## tetragonal P4mm KNbO3(001) slab between two VN(001) contacts held at the same potential, 16 cation planes thick, ending in NbO2 below and KO above, rock-salt VN strained to fit the film, started as one domain, polarized away from the top interface, at the interface that the polarization points away from
r2SCAN+rVV10 results
remark: not checked against measurements
areal density of contacts from the film's O to the electrode's V: 6.3 per nm²
shortest length of contacts from the film's O to the electrode's V: 1.68 Å
mean length of contacts from the film's O to the electrode's V: 1.68 Å
areal density of contacts from the film's K to the electrode's V: 31.7 per nm²
shortest length of contacts from the film's K to the electrode's V: 3.00 Å
mean length of contacts from the film's K to the electrode's V: 3.44 Å